{"formula": "α-cristobalite SiO2(101) with 4.9 single silanols per nm²", "case": "reaction O-VOCl2* + H2O → O-VCl2(OH)2* (addition across a double bond; following O-H* + VOCl3 → O-VOCl2* + HCl; the grafted V is bonded to one O of the surface), 1.63 nm² cell", "xc": "transition-state theory on r2SCAN+rVV10", "remark": "not checked against measurements", "log10 of the rate in s⁻¹ per unoccupied site for gas-phase reactant at 1 Torr crossing the barrier at 100 °C": -3.0, "log10 of the rate in s⁻¹ per unoccupied site for gas-phase reactant at 1 Torr crossing the barrier at 200 °C": -2.3, "log10 of the rate in s⁻¹ per unoccupied site for gas-phase reactant at 1 Torr crossing the barrier at 300 °C": -1.8, "log10 of the rate in s⁻¹ per unoccupied site for gas-phase reactant at 1 Torr crossing the barrier at 400 °C": -1.5, "log k (base 10, s⁻¹) referenced to the adsorbed state, T = 100 °C": -1.3, "log k (base 10, s⁻¹) referenced to the adsorbed state, T = 200 °C": 1.3}
{"formula": "chlorine-passivated Si(100)-2×1 surface with one chlorine atom on each dimer atom", "case": "etch step (*Si)2(*SiCl)SiCl + CF3(g) → (*Si)(*SiCl)SiCl(CF3) + *Si• (CF3• breaking the Si-Si back bond), A_cell = 1.18 nm²", "xc": "transition-state theory on HSE06-D3(BJ)//r2SCAN+rVV10", "remark": "this method missed its lab check on barriers; a higher saddle may lie on the way; a lower path may exist; semilocal DFT tends to lower or remove radicals' barriers", "log10 of the forward rate per vacant site (s⁻¹) from the gas at a reactant partial pressure of 1 Torr and 25 °C": -16.7, "log10 of the forward rate per vacant site (s⁻¹) from the gas at a reactant partial pressure of 1 Torr and 250 °C": -9.1, "log10 of the forward rate per vacant site (s⁻¹) from the gas at a reactant partial pressure of 1 Torr and 600 °C": -4.9, "decadic logarithm of the barrier-crossing rate constant in s⁻¹ from the adsorbed state at 25 °C": -7.4}